| Crystal | Symmetry | Theory | Result |
|---|---|---|---|
| tetragonal ZnBeO2 | I-42d, No. 122 | r2SCAN+rVV10 | electron DOS mass 0.38 m_0; m*_DOS,h 2.11 m_0; minimum energy separation to the next conduction band for states near the CBM 2.86 eV; minimum directional electron effective mass 0.38 m_0; heaviest principal electron mass 0.40 m_0; magnitude of the exchange splitting of the conduction band edge 0.00 eV |
| BiO2 | C2/c | r2SCAN meta-GGA | electron DOS mass 1.34 m_0; m*_DOS,h 8.15 m_0; minimum energy separation to the next conduction band for states near the CBM 1.26 eV; minimum directional electron effective mass 0.53 m_0; heaviest principal electron mass 1.46 m_0; magnitude of the exchange splitting of the conduction band edge 0.00 eV |
| monoclinic YAs15O24 | Pm, No. 6 | r2SCAN meta-GGA | electron DOS mass 3.63 m_0; m*_DOS,h 11.70 m_0; minimum energy separation to the next conduction band for states near the CBM 0.59 eV; minimum directional electron effective mass 0.49 m_0; magnitude of the exchange splitting of the conduction band edge 0.00 eV; energy of the next band above the CBM at the same k-point, relative to the CBM 0.61 eV |
| Ca2GeO4 | Fd-3m | r2SCAN+rVV10 | electron DOS mass 0.43 m_0; m*_DOS,h 14.60 m_0; minimum energy separation to the next conduction band for states near the CBM 2.94 eV; minimum directional electron effective mass 0.44 m_0; heaviest principal electron mass 0.44 m_0; magnitude of the exchange splitting of the conduction band edge 0.00 eV |